Computed values

Task: estimate the r2SCAN ΔSCF on r2SCAN+rVV10 geometries result for a Cl atom (bonded to Si, and to Al of the surface) of intact adsorbed SiH2Cl2 on bare amorphous Al2O3 (coverage 0.90 per nm²) (remark: its lab check passed, but had no case like this; one small patch, and a learned potential made the glass; at best metastable, as a reacted form is lower).
Answer: Cl 2p3/2 BE (vs. E_vac of the adsorbate-free surface, one-point calibration to experiment) 206.82 eV

Q: What does optB88-vdW on rev-vdW-DF2 geometries give for an ordered monolayer of the thiol C7H8S (R-SH → RS* + ½ H2, R = benzyl) on bare Ta(110) surface (4.35 molecules per nm², 2 per cell) (remark: this kind of calculation missed its lab check; such changes were mostly too negative; noisy by about 0.05 eV; a packing with broken molecules is lower, so the layer may not last)?
A: The ΔWF upon coating is -1.86 eV.